Calculated properties

compound	symmetry	system	theory	remark	result
AuCu5Sn6	R-3	-	N12	-	mean density of states in a window of roughly ±0.4 eV centred on EF 0.339 states/eV per atom
Co2IrTi3	P-3m1	(10-10) surface plane, 7.3 Å film	vdW-DF-cx	-	mean density of states in a window of roughly ±0.2 eV centred on EF 0.787 states/eV per atom
Sn5PbSe6	C2/m	(010) surface plane, 6.3 Å film	r²SCAN	-	specific surface energy 0.53 J/m2
KNa2Sb	Fm-3m	(110) surface, 13.6 Å film	LDA (VWN)	doubtful: it includes the strain energy of another functional's geometry	specific surface energy 0.43 J/m2
Mo4WTa5	P4/mmm	(110) surface plane, 6.8 Å film	PBEsol	-	electron work function 4.76 eV
AlGa3Cu4O8	P-3m1	point defect N_O (site 1 of 4), 3.12% N	r²SCAN	-	calculated largest energy gap near the Fermi level 1.236 eV; calculated HOMO-LUMO gap 0.000 eV
AlInS3	-	isolated sheet	LDA	-	electron affinity (EA) 4.97 eV
InAlBP3	Imm2	-	r²SCAN	without LO-TO splitting	ω_max(Γ) 630 cm-1
TiZrF6	R-3m	point defect Nb_Zr, 1 in 4	PBEsol	-	lattice parameter a 5.724 angstrom; c-axis lattice parameter 14.01 angstrom; average distance from the dopant site to its 6 nearest neighbors 2.038 angstrom; relative change in mean atomic volume -1.019 %
HgMg3Te3Se	R3m	-	PET-OMat-S (machine-learned potential)	-	Hill shear modulus 13.21 GPa; VRH Young's modulus 35.20 GPa; frequency of the highest optical mode at Γ in the computed cell 278.9 cm-1; E_mix (ref. Mg3HgTe4 and Mg3HgSe4, both P-43m) 7.138 meV/atom; Poisson's ratio (Voigt–Reuss–Hill average) 0.332; polycrystalline longitudinal sound velocity 3.377 km/s
Cu2GeS3	Imm2	-	r²SCAN	-	lattice parameter a 3.750 angstrom; lattice constant b 11.10 angstrom; c-axis lattice parameter 5.275 angstrom
CaIrNi	C2/m	neutral Ni-on-Ir antisite, 36-atom cell, from the pure elements	rVV10	doubtful: it includes the strain energy of another functional's geometry	defect formation enthalpy ΔHf 0.35 eV
Ag4Cu	I4/m	-	SevenNet-0 (machine-learned potential)	-	heat of formation 0.06 eV per atom
Tl2Pd	I4/mcm	(101) surface plane, 8.7 Å film	PBEsol	-	specific surface energy 0.63 J/m2
LaIrO4	P21/c	(001) surface, 11.1 Å film	BLYP	-	mean density of states in a window of roughly ±0.2 eV centred on EF 0.567 states/eV per atom
Si2CN4	Aea2	Ir substituting for Si, 1 in 8	TASK	-	calculated HOMO-LUMO gap 0.716 eV
tavorite FeSO4F	C2/c	point defect Ti_Fe, 1 in 4	LDA+U	not the ground state	calculated largest energy gap near the Fermi level 1.530 eV; calculated HOMO-LUMO gap 0.000 eV
Sr2ZrSnO6	P21/c	(010) surface, 5.8 Å film	r²SCAN+D3(BJ)-ATM	-	ionization potential (IP) 5.25 eV
Sr2IrCdIn	Cm	-	HSE06	-	mean density of states in a window of roughly ±0.4 eV centred on EF 0.516 states/eV per atom; E_mix (ref. Sr2IrCd2 and Sr2IrIn2, both C2/m) 5.784 meV/atom
La4Cu6ZnCdSn8	I-42m	-	PBEsol	-	volume 21.6 Å^3/atom
GaAuZr	Pnma	(010) surface plane, 8.0 Å film	PBEsol	-	electron work function 4.35 eV
ZnTiIn2N	P4/mmm	-	PBEsol	-	calculated energy band gap 0.00 eV
Sc5AsTe5	C2/m	point defect Lu_Sc (site 3 of 3), 1 in 20	PET-OMat-S (machine-learned potential)	-	substitutional energy -0.12 eV
PdCoTi2	P4/mmm	point defect Ta_Ti, 1 in 16	r²SCAN	doubtful	mean density of states in a window of roughly ±0.4 eV centred on EF 0.875 states/eV per atom; spin polarisation of the electronic states near the Fermi level 19.01 %; total magnetic moment per cell 4.938 μB; maximum local spin moment 1.318 μB